When ordered AgTa0.5Nb0.5O3 (#5) is calculated with GGA-PBE, the volumetric mass density is 5.818 g/cc, the mean nearest-neighbor separation is 2.003 Å, the a-axis lattice constant is 5.539 Å, the cell parameter along the b axis is 9.393 Å, the c lattice constant is 6.718 Å and the ∠(a, c) of the conventional cell is 107.0 degrees.

When ordered TlAlPSb0.75As0.25 (#156) is calculated with r²SCAN, the volumetric mass density is 5.687 g/cc, the mean nearest-neighbor separation is 2.557 Å, the a-axis lattice constant is 8.409 Å, the c lattice constant is 7.102 Å, the As–neighbour distance averaged over the 4 closest atoms is 2.604 Å and the Sb–neighbour distance averaged over the 4 closest atoms is 2.736 Å.